{"formula": "Y4PtSe2S", "sg": "P2/m", "case": "neutral Pt vacancy, 32-atom cell, from the pure elements", "xc": "HSE06", "remark": "doubtful: it includes the strain energy of another functional's geometry", "formation energy [eV]": 2.81}
{"formula": "HfZrRuRh", "sg": "#216", "case": "neutral hafnium-on-zirconium antisite (Hf_Zr), 32-atom cell, from the pure elements", "xc": "HSE06", "remark": "doubtful: it includes the strain energy of another functional's geometry", "formation energy [eV]": -0.20}
{"formula": "Ba2MgAu4Si3", "sg": "#115", "case": "neutral interstitial nitrogen atom (N_i), 40-atom cell, from the pure elements", "xc": "r2SCAN", "formation energy [eV]": -0.07}
{"formula": "Sr3ScTi2O9", "sg": "#164", "case": "neutral strontium vacancy (V_Sr) (site 2 of 2), 30-atom cell, from the pure elements", "xc": "PET-OMAD-S (machine-learned potential)", "formation energy [eV]": 9.42}
{"formula": "YSc6InN8", "sg": "R3m", "case": "neutral N vacancy (site 8 of 8), 48-atom cell, from the pure elements", "xc": "PBEsol", "formation energy [eV]": 3.20}
{"formula": "RbScCr2O8", "sg": "#12", "case": "neutral interstitial lithium atom (Li_i), 36-atom cell, from the pure elements", "xc": "HSE06", "formation energy [eV]": -2.47}
{"formula": "Cs2SrCdCl6", "sg": "#225", "case": "neutral cesium vacancy (V_Cs), 30-atom cell, from the pure elements", "xc": "vdW-DF2", "remark": "doubtful: it includes the strain energy of another functional's geometry", "formation energy [eV]": 6.16}
{"formula": "CaLaRh2", "sg": "#123", "case": "neutral rhodium vacancy (V_Rh), 32-atom cell, from the pure elements", "xc": "HSE06", "remark": "doubtful: it includes the strain energy of another functional's geometry", "formation energy [eV]": 0.98}
{"formula": "PbBiO2F", "sg": "P21/m", "case": "neutral O vacancy (next to 3 Bi and 1 Pb), 30-atom cell, from the pure elements", "xc": "PBEsol", "formation energy [eV]": 3.68}
{"formula": "Mg3Y3AgCuZn", "sg": "P-6", "case": "neutral Ag-on-Y antisite, 27-atom cell, from the pure elements", "xc": "MACE-MPA-0 (machine-learned potential)", "formation energy [eV]": 1.08}
{"formula": "MgCoB", "sg": "#129", "case": "neutral magnesium vacancy (V_Mg), 24-atom cell, from the pure elements", "xc": "r²SCAN+rVV10", "formation energy [eV]": 1.72}
{"formula": "Cr3GaHfSe8", "sg": "#160", "case": "neutral selenium vacancy (V_Se) (next to 3 Cr), 26-atom cell, from the pure elements", "xc": "r²SCAN+rVV10", "remark": "doubtful: it includes the strain energy of another functional's geometry", "formation energy [eV]": 2.57}
{"formula": "Mg5Zn2In", "sg": "#69", "case": "neutral zinc-on-indium antisite (Zn_In), 32-atom cell, from the pure elements", "xc": "MACE-MPA-0 (machine-learned potential)", "formation energy [eV]": 0.09}
{"formula": "NiCu5Al2", "sg": "#123", "case": "neutral aluminum vacancy (V_Al) (next to 8 Cu and 4 Ni), 32-atom cell, from the pure elements", "xc": "PET-OMat-S (machine-learned potential)", "formation energy [eV]": 2.59}
{"formula": "TaW5Mo2", "sg": "#55", "case": "neutral tungsten-on-tantalum antisite (W_Ta), 32-atom cell, from the pure elements", "xc": "r²SCAN+SOC", "remark": "doubtful: it includes the strain energy of another functional's geometry", "formation energy [eV]": 0.48}
{"formula": "divanadium pentoxide", "sg": "#43", "case": "neutral interstitial hydrogen atom (H_i), 28-atom cell, O-rich", "xc": "r2SCAN", "formation energy [eV]": -0.23}